compound	space group	case	functional	remark	result	measured
tritungsten carbide (W₃C)	Pnma	-	PET-OMat-S (machine-learned potential)	-	volume 13 Å³/atom	-
FeCoB2	I-4m2	-	PET-OMat-S (machine-learned potential)	-	shear modulus (Hill average) 146.7 GPa; Young's modulus (Hill average) 372.2 GPa; elastic constant C11 391.9 GPa; elastic constant C12 202.3 GPa; elastic constant C13 182.1 GPa; elastic constant C33 505.1 GPa	-
LaPbAlTiO6	P4/nmm	-	SCAN	doubtful: it includes the strain energy of another functional's geometry	energy relative to the F-43m order 9.287 meV/atom	-
HfZrSe₃Te	-	2D sheet, biaxially strained in plane by +0.5%	DFT-PBEsol	-	energy relative to the unstrained cell 0.389 meV/atom; mean in-plane stress, positive in tension 0.354 N/m	-
HfZrTi₂O₈	C222	biaxially strained by +0.75% in the (001) plane	DFT-PBEsol	-	longest distance from Ti to its first shell of neighbours 1.978 Å; strain normal to the (001) plane -0.898 %	-
WSSe	-	2D sheet, biaxially strained in plane by +1.5%	DFT-PBE	-	energy relative to the unstrained cell 6.468 meV/atom; mean in-plane stress, positive in tension 2.260 N/m	-
HfZrTi₂N₄	Cccm	-	DFT-r2SCAN	-	volume 11 Å³/atom	-
Ga₂AlAs₃	Cm	Cm-type order, 50% pairs of dissimilar atoms	DFT-PBEsol	-	calculated band gap 0.8 eV	-
PtCu₃Al₈	C222	biaxially strained by +1.5% in the (001) plane	DFT-PBEsol	-	volume 15 Å³/atom	-
cobalt aluminide (CoAl)	R-3m	FM	DFT-PBEsol	-	calculated band gap 0.0 eV	CoAl (Pm-3m): band gap 0 eV (metallic, no gap)
Ga₂AlP₃	I-4m2	biaxially strained by -1% in the (110) plane	DFT-PBE	-	calculated band gap 1.5 eV	-
Zr₅Te₂Se₂	C2/m	(100)-plane biaxial strain: +2%, cell clamped out of plane	DFT (LDA)	-	density of states within about 0.2 eV of the Fermi level 0.594 states/eV per atom; energy relative to the unstrained cell 9.239 meV/atom; mean in-plane stress, positive in tension 3.222 GPa	-
HgCdSeTe	Pmm2	-	DFT-PBEsol	-	lowest optical phonon at the zone centre (negative if imaginary) 24.51 cm⁻¹	-
Si₂SSe₃	C2	-	DFT-PBEsol	-	mean electron mass 0.49 m_e	-
In2AlN2As	P3m1	-	DFT-PBEsol	-	lowest optical phonon at the zone centre (negative if imaginary) 24.36 cm⁻¹	-
gadolinium scandate (GdScO₃)	Pmm2	-	MACE-MPA-0 (machine-learned potential)	-	energy of formation -3.4 eV/atom	-